Calculated properties

HSE predicts that trigonal GaTaTiC (P-3m1) (on the lattice of HfTaGaC) has a lowest optical phonon at the zone centre (negative if imaginary) of 67.30 cm⁻¹.